First-principles data

orthorhombic ordered Ba0.25Sr0.75O2 in Pmm2 (sheared by +2.25% between the [001] and [100] axes) was studied in GW (G0W0@PBEsol), where its calculated band gap equals 4.8 eV.